DFT results

Na2H4Te2O7 in P-1 by r²SCAN => compression modulus 22 GPa